DFT results

We ran r²SCAN+U on BaNi2(PO4)2 [R-3] and found that its highest phonon frequency is 1166 cm-1, its mean phonon frequency is 456 cm-1, its Debye temperature of the mean phonon frequency is 874 K, its widest phonon gap is 303 cm-1, its zero point energy is 84.7 meV/atom and its isochoric specific heat at 298 K is 0.496 J/(g K).
We ran r²SCAN on F5 Pd2 [C2/c, no. 15] (remark: has imaginary modes; may be too low, without LO-TO splitting) and found that its highest phonon frequency is 487 cm-1.
When Er1 S2 Tl1 [R-3m, no. 166] is calculated with r²SCAN+rVV10, the highest phonon frequency is 294 cm-1, the highest longitudinal phonon frequency at gamma is 294 cm-1, the mean phonon frequency is 148 cm-1, the Debye temperature of the mean phonon frequency is 284 K, the widest phonon gap is 40 cm-1 and the zero point energy is 27.5 meV/atom.
When Br1 Cs3 O1 [P63/mmc, no. 194] is calculated with r²SCAN+rVV10, the highest phonon frequency is 339 cm-1, the mean phonon frequency is 96 cm-1, the Debye temperature of the mean phonon frequency is 184 K, the widest phonon gap is 46 cm-1, the zero point energy is 17.8 meV/atom and the isochoric specific heat at 298 K is 0.245 J/(g K).